[LDA] In2AlP2As (P3m1), (11-20) surface, 6.1 Å film (remark: doubtful: it includes the strain energy of another functional's geometry): surface energy = 0.81 J/m2
[PBEsol] rhombohedral MgHgZn₃S₅(112̄0) slab (R3m), 3.9 Å thick film: surface energy = 0.35 J/m2
[PBE+D3(BJ)] rhombohedral InAlPAs(112̄0) slab (R3m), 8.1 Å thick film (remark: doubtful: it includes the strain energy of another functional's geometry): surface energy = 0.87 J/m2
[PBE] orthorhombic CoNiGeSi(0 1 0) slab (Pmc2₁), 17.7 Å thick film: surface energy = 1.91 J/m2
[PBE] MgO (Fm-3m), (001) surface, 4.3 Å film: surface energy = 0.88 J/m2 [measured: surface energy = 1.15 J/m² ((001) face, extrapolated to 0 K)]
[PBEsol] ThCr2Si2-type SrCo2P2 (I4/mmm), (101) surface, 3.5 Å film: surface energy = 1.39 J/m2
[PET-OMAD-S (machine-learned potential)] hexagonal Pt₂Si(101̄0) slab, 5.6 Å thick film: surface energy = 1.83 J/m2
[PBEsol] CeAuSb2 (P4/nmm), (100) surface, 8.8 Å film: surface energy = 0.98 J/m2
[LDA] marcasite RuP₂(1 0 0) slab, 12.8 Å thick film (remark: doubtful: it includes the strain energy of another functional's geometry): surface energy = 2.93 J/m2
[PET-MAD-S 1.6 (machine-learned potential)] trigonal Ga₂NP(112̄0) slab (P3m1), 5.3 Å thick film: surface energy = 0.68 J/m2
[PET-OMat-S (machine-learned potential)] orthorhombic CoAgIr(1 0 0) slab (Imm2), 5.4 Å thick film: surface energy = 1.79 J/m2
[RPBE] trigonal CoPdNi(112̄0) slab (P3m1), 5.2 Å thick film (remark: doubtful: it includes the strain energy of another functional's geometry): surface energy = 1.73 J/m2
[SevenNet-l3i5 (machine-learned potential)] hexagonal Ti₂PBr(112̄0) slab (P6̄m2), 5.1 Å thick film: surface energy = 0.80 J/m2
[MS2] 4H-Cu(0001) slab (P6₃/mmc), 14.5 Å thick film (remark: doubtful: it includes the strain energy of another functional's geometry): surface energy = 1.69 J/m2 [measured: Cu (Fm-3m): mean surface energy = 1.67 J/m² (solid-vapour, used for boundary data at 1065 C)]
[PBEsol] hexagonal TaNbC₂(112̄0) slab (P6̄m2), 3.7 Å thick film: surface energy = 2.36 J/m2
[r2SCAN] rocksalt YAs(0 0 1) slab, 17.2 Å thick film: surface energy = 0.74 J/m2
[PBEsol] monoclinic CaGa₂C₂(1 1 0) slab (P2/m), 5.1 Å thick film (remark: doubtful: it includes the strain energy of another functional's geometry): surface energy = 0.38 J/m2
[MACE-MPA-0 (machine-learned potential)] tetragonal TiNbO₄(1 0 0) slab (P4̄2₁m), 7.2 Å thick film: surface energy = 0.65 J/m2
[MACE-MPA-0 (machine-learned potential)] Th2S3-type Ti2O3 (Pnma), (001) surface, 12.3 Å film: surface energy = 1.47 J/m2
[PBEsol] hexagonal InN(112̄0) slab, 7.1 Å thick film: surface energy = 1.42 J/m2
[PBE] monoclinic IrPtGeSi(0 1 0) slab (P2₁/m), 3.7 Å thick film: surface energy = 1.11 J/m2
[PBEsol] tetragonal WGe₂(1 0 0) slab (I4/mmm), 8.4 Å thick film (remark: doubtful: it includes the strain energy of another functional's geometry): surface energy = 2.21 J/m2
[PBEsol] Rb2K3Cl5 (C2/m), (010) surface, 5.3 Å film: surface energy = 0.19 J/m2
[PBEsol] rutile-type ZrO₂(1 0 0) slab (P4₂/mnm), 12.3 Å thick film (remark: doubtful: it includes the strain energy of another functional's geometry): surface energy = 1.20 J/m2 [measured: ZrO2 (monoclinic, P21/c): mean surface energy = 3.4 J/m² (surface enthalpy, anhydrous surface, averaged over facets, calorimetry on nanoparticles)]